We ran r2SCAN+U on MnTiF6 (R-3) and found that its capacity on filling it with Li is 120 mAh/g and its mean voltage of filling it with Li is 2.47 V.
When FeAlNbO₆ (P1) (element: Li) is calculated with derived from the filling of voids (a learned potential's choice of filling), the capacity on filling it with Li is 96 mAh/g.
When Gd₂CrO₆ (I4̄2m) is calculated with derived from the filling of voids (a learned potential's choice of filling), the capacity on filling it with Li is 57 mAh/g.
When NiCr2O7 (P21) (element: Li) is calculated with derived from the filling of voids (a learned potential's choice of filling), the capacity on filling it with Li is 95 mAh/g.
We ran derived from the filling of voids (a learned potential's choice of filling) on MgNiCo₃O₈ (R3m) (element: Li) and found that its capacity on filling it with Li is 68 mAh/g.
We ran derived from the filling of voids (a learned potential's choice of filling) on murdochite-type Ni₆MnO₈ and found that its capacity on filling it with Li is 49 mAh/g.
We ran derived from the filling of voids (a learned potential's choice of filling) on NiInF₆ (P312) (element: Li) and found that its capacity on filling it with Li is 91 mAh/g.
When CrVO4-type VPO₄ (Cmcm) is calculated with r2SCAN+U, the capacity on filling it with Li is 175 mAh/g and the mean voltage of filling it with Li is 2.41 V.
We ran derived from the filling of voids (a learned potential's choice of filling) on FeF₄ (Fdd2) (element: Li) and found that its capacity on filling it with Li is 193 mAh/g.
When Pr₂BeSb₄ (P4̄m2) is calculated with derived from the filling of voids (a learned potential's choice of filling), the capacity on filling it with Li is 34 mAh/g.
When VP₂O₇ (P2₁) (element: Li) is calculated with derived from the filling of voids (a learned potential's choice of filling), the capacity on filling it with Li is 116 mAh/g.
When MnO₂ (R3̄m) (element: Li) is calculated with derived from the filling of voids (a learned potential's choice of filling), the capacity on filling it with Li is 285 mAh/g.